{"compound": "TaHfBa2O6", "space_group": "P4/mmm, #123", "system": "N_O (next to 2 Ta), 3.33% N", "method": "DFT (PBEsol)", "density of states within about 0.4 eV of the Fermi level [states/eV per atom]": 0.164}
{"compound": "PtBaSi3", "space_group": "I4mm, #107", "method": "DFT (r2SCAN)", "density of states within about 0.4 eV of the Fermi level [states/eV per atom]": 0.302}
{"compound": "Ni2PdPtSi2Ge2", "space_group": "Pm, #6", "method": "DFT (r2SCAN)", "density of states within about 0.4 eV of the Fermi level [states/eV per atom]": 0.317, "energy of mixing from PtPdNi2Ge4 and PtPdNi2Si4 in the Pm structure [meV/atom]": 11.53}
{"compound": "RuB2", "space_group": "Pmmn", "system": "Fe substituting for Ru, 1 in 8", "method": "WC", "density of states within about 0.4 eV of the Fermi level [states/eV per atom]": 0.279}